formula & space group & case & theory & remark & result \\
\hline
sodium copper antimonide (NaCu$_4$Sb$_2$) & R-3m & r2SCAN structure & LAK + Boltzmann transport with a constant relaxation time & the same calculation in r2SCAN missed its lab check on Hall coefficients for a constant mean free path; the mean Hall coefficient's sign depends on the scattering that is assumed; so anisotropic that a polycrystal's value can lie far from the mean; numerically unsure, as it hardly conducts in one direction & ordinary low-field Hall coefficient R$_H$ for B ∥ a at 295 K (negative for electrons) -2.08 ×10⁻¹⁰ m³/C; R$_H$ (ordinary, B → 0, B ∥ c, T = 295 K, negative if electron-like) 4.40 ×10⁻¹⁰ m³/C; directionally averaged low-field Hall coefficient R$_0$ at T = 295 K 0.077 ×10⁻¹⁰ m³/C \\
LiRhIn2 & Fm-3m & r2SCAN structure & r²SCAN + spin-orbit coupling + Boltzmann transport with a constant relaxation time & the same calculation in r2SCAN missed its lab check on Hall coefficients for a constant mean free path & 295 K ordinary Hall coeff. (low field, − for electrons, + for holes) 1.17 ×10⁻¹⁰ m³/C \\
PdAl$_2$ intermetallic & Fm-3m & - & PBEsol + Boltzmann transport with electron-phonon scattering & the same calculation in r2SCAN missed its lab check on Hall coefficients for a constant mean free path & 295 K ordinary Hall coeff. (low field, − for electrons, + for holes) 0.770 ×10⁻¹⁰ m³/C; phonon-limited μ$_H$(295 K) 13 cm2/V·s \\
Rh$_2$Al$_9$ intermetallic & P2$_1$/c & r2SCAN structure, axes a < b < c & r²SCAN + Boltzmann transport with a constant relaxation time & this method missed its lab check on Hall coefficients for a constant mean free path & directionally averaged low-field Hall coefficient R$_0$ at T = 295 K 2.53 ×10⁻¹⁰ m³/C \\
La4C2Br5 & Immm & r2SCAN structure, axes a < b < c & r²SCAN + Boltzmann transport with a constant relaxation time & this method missed its lab check on Hall coefficients for a constant mean free path; without dispersion, so weakly bound layers or chains may lie too far apart; a component's sign depends on the scattering that is assumed; may not be converged; so anisotropic that a polycrystal's value can lie far from the mean; numerically unsure, as it hardly conducts in one direction & ordinary low-field Hall coefficient R$_H$ for B ∥ a at 295 K (negative for electrons) -77.8 ×10⁻¹⁰ m³/C; low-field ordinary Hall constant at 295 K for a field applied along the b direction (positive if hole-like) -18.0 ×10⁻¹⁰ m³/C; R$_H$ (ordinary, B → 0, B ∥ c, T = 295 K, negative if electron-like) -23.4 ×10⁻¹⁰ m³/C; directionally averaged low-field Hall coefficient R$_0$ at T = 295 K -39.7 ×10⁻¹⁰ m³/C \\
hafnium palladium silicide (HfPdSi) & Pnma & r2SCAN structure, axes b < a < c & PBEsol + Boltzmann transport with a constant relaxation time & the same calculation in r2SCAN missed its lab check on Hall coefficients for a constant mean free path; its Fermi surface is small, so slight doping could change this greatly; the mean Hall coefficient's sign depends on the scattering that is assumed & ordinary low-field Hall coefficient R$_H$ for B ∥ a at 295 K (negative for electrons) -123 ×10⁻¹⁰ m³/C; low-field ordinary Hall constant at 295 K for a field applied along the b direction (positive if hole-like) 67.0 ×10⁻¹⁰ m³/C; R$_H$ (ordinary, B → 0, B ∥ c, T = 295 K, negative if electron-like) 1.59 ×10⁻¹⁰ m³/C; directionally averaged low-field Hall coefficient R$_0$ at T = 295 K -18.2 ×10⁻¹⁰ m³/C \\
NbNiSi & Pnma & r2SCAN structure, axes b < a < c & HSE06 + Boltzmann transport with a constant relaxation time & the same calculation in r2SCAN missed its lab check on Hall coefficients for a constant mean free path; a component's sign depends on the scattering that is assumed & ordinary low-field Hall coefficient R$_H$ for B ∥ a at 295 K (negative for electrons) -8.37 ×10⁻¹⁰ m³/C; low-field ordinary Hall constant at 295 K for a field applied along the b direction (positive if hole-like) -2.12 ×10⁻¹⁰ m³/C; R$_H$ (ordinary, B → 0, B ∥ c, T = 295 K, negative if electron-like) -6.13 ×10⁻¹⁰ m³/C; directionally averaged low-field Hall coefficient R$_0$ at T = 295 K -5.54 ×10⁻¹⁰ m³/C \\
Nb5Ga3 & I4/mcm & r2SCAN structure & r²SCAN + spin-orbit coupling + Boltzmann transport with a constant mean free path & the same calculation in r2SCAN missed its lab check; a component's sign depends on the scattering that is assumed; may not be converged; so anisotropic that a polycrystal's value can lie far from the mean & ordinary low-field Hall coefficient R$_H$ for B ∥ a at 295 K (negative for electrons) 1.52 ×10⁻¹⁰ m³/C; R$_H$ (ordinary, B → 0, B ∥ c, T = 295 K, negative if electron-like) -0.650 ×10⁻¹⁰ m³/C; directionally averaged low-field Hall coefficient R$_0$ at T = 295 K 0.796 ×10⁻¹⁰ m³/C \\
strontium gold germanide (SrAu$_3$Ge) & P4/nmm & r2SCAN structure & HSE06 + Boltzmann transport with a constant mean free path & the same calculation in r2SCAN missed its lab check & ordinary low-field Hall coefficient R$_H$ for B ∥ a at 295 K (negative for electrons) -3.85 ×10⁻¹⁰ m³/C; R$_H$ (ordinary, B → 0, B ∥ c, T = 295 K, negative if electron-like) -2.09 ×10⁻¹⁰ m³/C; directionally averaged low-field Hall coefficient R$_0$ at T = 295 K -3.27 ×10⁻¹⁰ m³/C \\
4H-Ag & P63/mmc & - & r²SCAN + Boltzmann transport with electron-phonon scattering & this method missed its lab check on Hall coefficients for a constant mean free path & ordinary low-field Hall coefficient R$_H$ for B ∥ a at 295 K (negative for electrons) -1.00 ×10⁻¹⁰ m³/C; R$_H$ (ordinary, B → 0, B ∥ c, T = 295 K, negative if electron-like) -0.758 ×10⁻¹⁰ m³/C; directionally averaged low-field Hall coefficient R$_0$ at T = 295 K -0.921 ×10⁻¹⁰ m³/C; phonon-limited Hall mobility at 295 K from direction-averaged transport coefficients 48 cm2/V·s \\
KNi2In9 & P6/mmm & r2SCAN structure & LAK + Boltzmann transport with a constant mean free path & the same calculation in r2SCAN missed its lab check; a component's sign depends on the scattering that is assumed & ordinary low-field Hall coefficient R$_H$ for B ∥ a at 295 K (negative for electrons) 0.311 ×10⁻¹⁰ m³/C; R$_H$ (ordinary, B → 0, B ∥ c, T = 295 K, negative if electron-like) -2.90 ×10⁻¹⁰ m³/C; directionally averaged low-field Hall coefficient R$_0$ at T = 295 K -0.758 ×10⁻¹⁰ m³/C \\
strontium copper oxide (Sr$_2$Cu$_2$O$_5$) & Pbam & r2SCAN structure, axes c < a < b & LAK + Boltzmann transport with a constant mean free path & the same calculation in r2SCAN missed its lab check; it has a gap, or nearly one, in some functional, so may be no metal; the mean Hall coefficient's sign depends on the scattering that is assumed; so anisotropic that a polycrystal's value can lie far from the mean & ordinary low-field Hall coefficient R$_H$ for B ∥ a at 295 K (negative for electrons) -31.1 ×10⁻¹⁰ m³/C; low-field ordinary Hall constant at 295 K for a field applied along the b direction (positive if hole-like) -13.4 ×10⁻¹⁰ m³/C; R$_H$ (ordinary, B → 0, B ∥ c, T = 295 K, negative if electron-like) 77.5 ×10⁻¹⁰ m³/C; directionally averaged low-field Hall coefficient R$_0$ at T = 295 K 11.0 ×10⁻¹⁰ m³/C \\
cubic Laves phase LaNi$_2$ & - & r2SCAN structure & r²SCAN + Boltzmann transport with a constant relaxation time & this method missed its lab check on Hall coefficients for a constant mean free path & 295 K ordinary Hall coeff. (low field, − for electrons, + for holes) 2.77 ×10⁻¹⁰ m³/C \\
LaRhGe2 & Cmcm & r2SCAN structure, axes c < a < b & HSE06 + Boltzmann transport with a constant mean free path & the same calculation in r2SCAN missed its lab check; a component's sign depends on the scattering that is assumed; so anisotropic that a polycrystal's value can lie far from the mean & ordinary low-field Hall coefficient R$_H$ for B ∥ a at 295 K (negative for electrons) 4.04 ×10⁻¹⁰ m³/C; low-field ordinary Hall constant at 295 K for a field applied along the b direction (positive if hole-like) -0.088 ×10⁻¹⁰ m³/C; R$_H$ (ordinary, B → 0, B ∥ c, T = 295 K, negative if electron-like) 1.69 ×10⁻¹⁰ m³/C; directionally averaged low-field Hall coefficient R$_0$ at T = 295 K 1.88 ×10⁻¹⁰ m³/C \\
alpha-Ti & P6$_3$/mmc & r2SCAN structure & LAK + Boltzmann transport with a constant relaxation time & the same calculation in r2SCAN missed its lab check on Hall coefficients for a constant mean free path; the lattice has imaginary phonons at 295 K in one or more functionals & ordinary low-field Hall coefficient R$_H$ for B ∥ a at 295 K (negative for electrons) -1.72 ×10⁻¹⁰ m³/C; R$_H$ (ordinary, B → 0, B ∥ c, T = 295 K, negative if electron-like) 0.391 ×10⁻¹⁰ m³/C; directionally averaged low-field Hall coefficient R$_0$ at T = 295 K -1.02 ×10⁻¹⁰ m³/C \\
LuNi$_2$B$_2$C & I4/mmm & r2SCAN structure & LAK + Boltzmann transport with a constant relaxation time & the same calculation in r2SCAN missed its lab check on Hall coefficients for a constant mean free path & ordinary low-field Hall coefficient R$_H$ for B ∥ a at 295 K (negative for electrons) -1.47 ×10⁻¹⁰ m³/C; R$_H$ (ordinary, B → 0, B ∥ c, T = 295 K, negative if electron-like) -1.42 ×10⁻¹⁰ m³/C; directionally averaged low-field Hall coefficient R$_0$ at T = 295 K -1.45 ×10⁻¹⁰ m³/C \\